compound; space group; system; method; remark; result
Ag₂CaO₄; #88; -; r2SCAN meta-GGA; -; ΔEf -1.11 eV atom⁻¹
ordered Ta₂CSi₀.₅Ge₀.₅; #187; -; DFT (PBEsol); -; ΔEf -0.59 eV atom⁻¹
MgSnTeO₆; #149; -; r2SCAN meta-GGA; -; ΔEf -1.75 eV atom⁻¹
NaTlIn₂Cl₄; #10; -; r2SCAN meta-GGA; -; "min. optical phonon freq. at Γ (imag. as negative) -35.91 1/cm; average ε∞ 4.208; n∞ (orientational average) 2.051"
Ag2CoSnS4; I-42m; +0.8% biaxial strain in the (100) plane; HISS; -; calculated energy band gap 2.17 eV
WAl₂Cu; #123; -; PET-OMat-S (machine-learned potential); -; "elastic modulus C44 53.06 GPa; Poisson's ratio (Voigt–Reuss–Hill average) 0.400; polycrystalline longitudinal sound velocity 4.718 km/s; polycrystalline shear wave velocity 1.930 km/s; Debye temperature from elastic constants 267.1 K"
SrLaYAg; #99; lattice parameters set to CaLaYAg values; DFT (PBEsol); doubtful; Fermi velocity averaged over the Fermi surface 2.970 10⁵ m/s
TiIrP; F-43m; -; DFT-LDA; -; CBM effective mass 0.56 mₑ
ordered NaBr₀.₂₅Cl₀.₇₅; #38; -; r2SCAN meta-GGA; doubtful; hole conductivity effective mass (directional harmonic mean) 2.853 mₑ
PtPdNi₂Si₂; #99; under uniaxial strain of -0.8% in the [001] direction; r2SCAN meta-GGA; -; intrinsic resistivity at 300 K 10.6 μΩ-cm
Ta₂WCN₂; #8; -; revTPSS; -; calculated energy band gap 0.00 eV
Rb₂TlKH₄; #65; -; WC; -; hole conductivity effective mass (directional harmonic mean) 0.966 mₑ